First-principles data

## 4H-SiC, manganese substitutional on carbon, 4H structure, Mn relaxed from the quasi-cubic C site to an interstitial-like position next to the vacancy, defect charge +1, 2 unpaired spins
PBEsol (partly with r2SCAN force constants) + T-matrix results
remark: not checked against measurements; the defect's scattering is probably a little low; a charged defect's resonance can depend on the cell's size; leaves out scattering by the defect's spin or reorientation; from a small supercell, whose images affect the defect strongly
lowest resonant phonon-scattering frequency (sharp or broad, from the scattering phase shifts): 4.1 THz